First-principles data

When the reaction OSiO* → SiO* + O* on Ni-terminated δ-Ni2Si(100) (axes b < a < c) is calculated with harmonic transition-state theory on RPBE//rev-vdW-DF2, the log10 k_fwd (s⁻¹) at 200 °C is 4.8, the log10 k_fwd (s⁻¹) at 300 °C is 6.2, the log10 k_fwd (s⁻¹) at 400 °C is 7.2 and the log10 of the reverse rate constant in s⁻¹ at 300 °C, per site at unit coverages is 9.9. When the elementary step CH2NH2* + * → CHNH2* + H* on Rh(111) is calculated with RPBE//rev-vdW-DF2 (remark: not checked against measurements), the reaction energy with each species adsorbed separately is 0.03 eV.